formula	system	functional	remark	change in adsorption energy relative to the clean surface (positive = weaker binding) [eV]
Rh(C2H4)2(acac) adsorbed on Rh(111) precovered with 5.1 C2H5 per nm²	1.57 nm² cell, acac: acetylacetonate	RPBE//rev-vdW-DF2	the same calculation in rev-vdW-DF2 missed its lab check on clean surfaces; it may split as it lands; it binds differently on the clean surface	-0.08
MoCl<sub>4</sub> adsorbed on Al-precovered Mo(110) with 14.3 Al atoms per nm²	1.12 nm² cell	rev-vdW-DF2	this method missed its lab check on clean surfaces; it may split as it lands; an adsorbed state may be short-lived	2.14